DFT results

CaCdSe2 (R-3m)
functional: r2SCAN+rVV10
volume per atom: 24.2 Å³/atom

WSi2P2 (P63/mmc)
functional: r2SCAN
volume per atom: 17.9 Å³/atom

SrCu2O4 (Cmmm)
functional: HSE06
volume per atom: 14.1 Å³/atom

MgBeAl2Si2N6 (P21)
functional: r2SCAN
net magnetic moment μ: 0.00 μ_B/atom

Ba8Cu3(HAsO4)(AsO4)6(SO4) (P1)
functional: r2SCAN+U
remark: the magnetic order is undecided
highest magnetic moment on any atom: 0.71 μ_B
μ_0M_s: 0.01 T
ferromagnetic stabilization energy relative to the lowest competing magnetic order: -7 meV per magnetic atom

MgCoGe (P4/nmm), (001) surface
functional: RPBE
E_ads(C) from RPBE: 3.47 eV
RPBE adsorption energy of CH3: 0.77 eV
relative adsorption energy E_ad(C) − E_ad(CH3) at the RPBE level: 2.70 eV

Hf7ZrO16 (I-4m2)
functional: HSE06
calculated fundamental gap including spin–orbit effects: 6.23 eV

FeCo2B3 (Pnma)
functional: r2SCAN
crystallographic density D_x: 7.39 g/cm³
energy relative to the most stable decomposition products: 43 meV atom⁻¹
cohesive energy: 5.69 eV per atom
density of states at the Fermi energy: 0.34 per eV per atom

Li3Ag14HBr18 (P31m)
functional: r2SCAN+D4
volume per atom: 27.1 Å³/atom

CsTi2W9Si22N44 (Pm)
functional: r2SCAN
calculated band gap: 0.00 eV

AgMgBeAlTe4 (I-4)
functional: derived from a search for surface states (r2SCAN+rVV10)
remark: may differ on a face or cut of like energy
bulk bandgap retention at the surface with a semilocal functional: 87 %

Mn3O2(TeO3)2 (C2)
functional: r2SCAN+U+rVV10
energy relative to the most stable decomposition products: 46 meV atom⁻¹

Li3CuO2 (I-42d)
functional: r2SCAN
crystallographic density D_x: 3.67 g/cm³
energy relative to the most stable decomposition products: 203 meV atom⁻¹
cohesive energy: 3.82 eV per atom

V5O9 (P-1)
functional: r2SCANh
calculated smallest direct band-gap energy E_g,dir: 1.31 eV
crystallographic density D_x: 4.27 g/cm³
energy relative to the most stable decomposition products: 90 meV atom⁻¹
experimental value: band gap 0.2 eV

ScTiPd2Sn2 (P-4m2)
functional: LDA
crystallographic density D_x: 7.69 g/cm³
energy relative to the most stable decomposition products: 39 meV atom⁻¹
density of states at the Fermi energy: 0.80 per eV per atom

NaLa5Si12O2N20 (P4)
functional: HSE06
calculated smallest direct band-gap energy E_g,dir: 4.47 eV
crystallographic density D_x: 4.57 g/cm³
energy relative to the most stable decomposition products: 65 meV atom⁻¹

ordered In0.5Ga0.5F2 (Cmcm)
functional: r2SCAN
ΔE_f: -2.53 eV per atom

Gd2O2(CO3) (Pnma)
functional: r2SCAN
modulus of rigidity: 58 GPa
modulus of elasticity: 152 GPa

(-122)-oriented Pt14CuGe surface (P-1)
functional: r2SCAN
work function Φ: 5.58 eV

(301)-oriented K3AgHgSb2 surface (Pc)
functional: r2SCAN
surface energy: 0.28 J/m^2

CsK2Sc9Te12 (C2/m)
functional: r2SCAN+rVV10
crystallographic density D_x: 5.06 g/cm³
energy relative to the most stable decomposition products: 7 meV atom⁻¹
cohesive energy: 4.36 eV per atom
density of states at the Fermi energy: 0.36 per eV per atom

La2GeTe (R-3m)
functional: r2SCAN
ΔE_f: -1.50 eV per atom

CsTi2TaS6 (P63/mcm), (11-22) surface
functional: r2SCAN
work function Φ: 4.22 eV

cubic antiperovskite Sr3GeO (Pm-3m)
functional: r2SCAN+rVV10
net magnetic moment μ: 0.00 μ_B/atom